First-principles data

monoclinic Rb$_{2}$Co$_{3}$As$_{2}$O$_{9}$ (space group C2, no. 5) by r2SCAN → enthalpy of formation -1.40 eV/atom
orthorhombic FeRbSBr2 (space group No. 63) by r²SCAN+rVV10 → magnetic moment per atom 0.00 Bohr magnetons per atom